Simulation summary

HfClF3 (space group Fmmm); HSE06; theoretical E_gap: 4.67 eV
MnOF (space group P21/c); r2SCAN+U; net magnetization: 0.00 μ_B/atom